a test of r²SCAN+rVV10's magnetic order (no splitting calculated) gives TlCuF₅ [No. 15] a HSE06 mean altermagnetic band splitting of 0.000 eV.

HSE06 predicts that Mn₄OSe₃ [No. 121] has a HSE06 mean altermagnetic band splitting of 0.042 eV.

a test of r²SCAN+U's magnetic order (no splitting calculated) gives Ca₂CrNbO₆ [No. 14] a HSE06 mean altermagnetic band splitting of 0.000 eV.

a test of r²SCAN's magnetic order (no splitting calculated) predicts that KCuMnF₆ [No. 10] has a HSE06 mean altermagnetic band splitting of 0.000 eV.

a study of an altermagnet's splitting in HSE06 (with r²SCAN's k-mesh correction) predicts that SrCaMnP₂ [No. 9] (remark: from a coarse k-mesh) has a HSE06 mean altermagnetic band splitting of 0.038 eV.

a study of an altermagnet's splitting in HSE06 (with r²SCAN+rVV10's k-mesh correction) predicts that V₂PO₄N [No. 9] has a HSE06 mean altermagnetic band splitting of 0.045 eV.

a study of an altermagnet's splitting in HSE06 (with r²SCAN's k-mesh correction) predicts that AuCrS₂ [No. 194] (remark: from a coarse k-mesh) has a HSE06 mean altermagnetic band splitting of 0.026 eV.

a study of an altermagnet's splitting in HSE06 (with r²SCAN's k-mesh correction) gives CuMnF₆ [No. 74] (remark: from a coarse k-mesh) a HSE06 mean altermagnetic band splitting of 0.057 eV.

a study of an altermagnet's splitting in HSE06 (with r²SCAN+U+rVV10's k-mesh correction) predicts that CsCrCl₂F [No. 9] has a HSE06 mean altermagnetic band splitting of 0.045 eV.

a study of an altermagnet's splitting in HSE06 (with r²SCAN+U's k-mesh correction) predicts that FeVO3 [R3c] (remark: from a coarse k-mesh) has a HSE06 mean altermagnetic band splitting of 0.046 eV.

a study of an altermagnet's splitting in HSE06 (with r²SCAN+U's k-mesh correction) gives BiFeO₃ [No. 46] (remark: from a coarse k-mesh) a HSE06 mean altermagnetic band splitting of 0.067 eV.

a test of r²SCAN's magnetic order (no splitting calculated) gives LiSr₂CoN₂ [No. 136] a HSE06 mean altermagnetic band splitting of 0.000 eV.

a study of an altermagnet's splitting in HSE06 (with r²SCAN+U's k-mesh correction) predicts that NiSeO3 [Pnma] has a HSE06 mean altermagnetic band splitting of 0.028 eV.

a test of r²SCAN+rVV10's magnetic order (no splitting calculated) gives MnTl₂SnPo₄ [No. 121] a HSE06 mean altermagnetic band splitting of 0.000 eV.

a test of r²SCAN's magnetic order (no splitting calculated) predicts that Cu₃O₄ [No. 58] has a HSE06 mean altermagnetic band splitting of 0.000 eV.

a study of an altermagnet's splitting in HSE06 (with r²SCAN's k-mesh correction) predicts that NiSeO₄ [No. 63] (remark: from a coarse k-mesh) has a HSE06 mean altermagnetic band splitting of 0.016 eV.

a study of an altermagnet's splitting in HSE06 (with r²SCAN's k-mesh correction) predicts that NaPr2RuO6 [P21/c] (remark: from a coarse k-mesh) has a HSE06 mean altermagnetic band splitting of 0.026 eV.

a test of r²SCAN's magnetic order (no splitting calculated) predicts that V2O(PO4) [I41/amd] has a HSE06 mean altermagnetic band splitting of 0.000 eV.

a test of r²SCAN+U+rVV10's magnetic order (no splitting calculated) predicts that beta-Ni(OH)₂ has a HSE06 mean altermagnetic band splitting of 0.000 eV.

a study of an altermagnet's splitting in HSE06 (with r²SCAN's k-mesh correction) gives NaAgOs2O6 [P2/c] a HSE06 mean altermagnetic band splitting of 0.041 eV.

a study of an altermagnet's splitting in HSE06 (with r²SCAN+U's k-mesh correction) gives LiFe(SeO₃)₂ [No. 122] (remark: from a coarse k-mesh) a HSE06 mean altermagnetic band splitting of 0.015 eV.

a study of an altermagnet's splitting in HSE06 (with r²SCAN+U's k-mesh correction) predicts that Cr₂GeO₅ [No. 15] has a HSE06 mean altermagnetic band splitting of 0.066 eV.

a test of r²SCAN+U's magnetic order (no splitting calculated) gives BaLaFeTiO₆ [No. 216] a HSE06 mean altermagnetic band splitting of 0.000 eV.

a test of r²SCAN+U's magnetic order (no splitting calculated) gives NiSnO₃ [No. 148] a HSE06 mean altermagnetic band splitting of 0.000 eV.